First-principles data

| Compound | Space group | Case | Method | Remark | Result |
|---|---|---|---|---|---|
| Ru | P63/mmc, no. 194 | sheared along [-12-10] on (10-11), cell otherwise free to relax | r2SCAN | - | stiffness of the softest long-wavelength acoustic wave (at 10.5% shear strain) 126.1 GPa |
| BeO | P63mc, no. 186 | wurtzite-type, stretched along [0001] with transverse and shear stresses relaxed to zero | r2SCAN | - | stiffness of the softest long-wavelength acoustic wave (at 8.8% tensile strain) 98.1 GPa |
| PtAl2 | Fm-3m | fluorite-type structure, in shear on (111) along [-1-12], other stresses relaxed | r2SCAN | - | stiffness of the softest long-wavelength acoustic wave (at 7% shear strain) 15.9 GPa; stiffness of the softest long-wavelength acoustic wave (at 8.8% shear strain) 11.4 GPa |
| Al3Sc | Pm-3m, no. 221 | L1_2 structure, uniaxial tension along [211], all other stress components relaxed | r2SCAN | - | stiffness of the softest long-wavelength acoustic wave (at 12.5% tensile strain) 21.5 GPa; stiffness of the softest long-wavelength acoustic wave (at 15% tensile strain) 20.5 GPa |
| AlMo3 | Pm-3n, no. 223 | Cr3Si-type, (001)[110] shear, other stress components relaxed | r2SCAN | - | stiffness of the softest long-wavelength acoustic wave (at 28% shear strain) 23.0 GPa |
| SiC | F-43m | under a constant hydrostatic pressure of 4 GPa, in tension along [100], other stresses relaxed, stress and strain counted from the hydrostatic state | r2SCAN | - | stiffness of the softest long-wavelength acoustic wave (at 30% tensile strain) 18.0 GPa |
| PdSi | Pnma, no. 62 | MnP-type phase, cell edges b < a < c, stretched along [100] with zero transverse and shear stresses | r2SCAN | past the first instability in r2SCAN | stiffness of the softest long-wavelength acoustic wave (at 15% tensile strain) 17.7 GPa; stiffness of the softest long-wavelength acoustic wave (at 17.5% tensile strain) 7.2 GPa |
| Ga2O3 | C2/m, no. 12 | β-Ga2O3 structure, b < c < a, β = 104°, uniaxial compression along [001], all other stress components relaxed | r2SCAN | past the first instability in r2SCAN | stiffness of the softest long-wavelength acoustic wave (at 12% compressive strain) -13.0 GPa; stiffness of the softest long-wavelength acoustic wave (at 14% compressive strain) -45.7 GPa; stiffness of the softest long-wavelength acoustic wave (at 16% compressive strain) -33.7 GPa; stiffness of the softest long-wavelength acoustic wave (at 24% compressive strain) -244.8 GPa |
| GaSb | F-43m, no. 216 | [110] tensile deformation with full transverse and shear relaxation | r2SCAN | - | stiffness of the softest long-wavelength acoustic wave (at 17.5% tensile strain) 5.2 GPa |
| CdS | F-43m, no. 216 | [110] tensile deformation with full transverse and shear relaxation | r2SCAN | - | stiffness of the softest long-wavelength acoustic wave (at 15% tensile strain) 2.9 GPa |
| CoSi2 | Fm-3m, no. 225 | cubic fluorite phase, [211] tensile loading, zero lateral and shear stresses | r2SCAN | past the first instability in r2SCAN | stiffness of the softest long-wavelength acoustic wave (at 10% tensile strain) 30.8 GPa; stiffness of the softest long-wavelength acoustic wave (at 11.2% tensile strain) 6.1 GPa; stiffness of the softest long-wavelength acoustic wave (at 13.8% tensile strain) 34.0 GPa; stiffness of the softest long-wavelength acoustic wave (at 22.5% tensile strain) 23.0 GPa |
| NiGe | Pnma | MnP-type structure, axes b < a < c, in tension along [001], other stresses relaxed | r2SCAN | - | stiffness of the softest long-wavelength acoustic wave (at 8.1% tensile strain) 8.0 GPa |
| Ag | Fm-3m, no. 225 | [100] tensile deformation with full transverse and shear relaxation | r2SCAN | - | stiffness of the softest long-wavelength acoustic wave (at 7.5% tensile strain) 3.1 GPa; stiffness of the softest long-wavelength acoustic wave (at 10% tensile strain) 0.2 GPa |
| AlAs | F-43m | in shear on (001) along [100], other stresses relaxed | r2SCAN | - | stiffness of the softest long-wavelength acoustic wave (at 31.5% shear strain) 3.6 GPa |
| BN | P63/mmc | layered hexagonal structure, in shear on (10-10) along [-12-10], other stresses relaxed | r2SCAN+rVV10 | - | stiffness of the softest long-wavelength acoustic wave (at 1.4% shear strain) 0.8 GPa |
| RuSi | Pm-3m | in tension along [221], other stresses relaxed | r2SCAN | past the first instability in r2SCAN | stiffness of the softest long-wavelength acoustic wave (at 7.5% tensile strain) 61.2 GPa; stiffness of the softest long-wavelength acoustic wave (at 10% tensile strain) 48.7 GPa; stiffness of the softest long-wavelength acoustic wave (at 15% tensile strain) 22.1 GPa |